Computed values

Within the study of a defect (r2SCAN, against HSE06's band edges, with one trapped carrier's self-interaction removed), the Ga interstitial in Ti₃Mg₂O₈ (P6₃mc, #186) is found to have an E_form (mid-gap Fermi level, growth conditions favoring the defect) of -3.21 eV and an energy to form the interstitial from its elemental reservoir at a mid-gap Fermi level of -3.21 eV.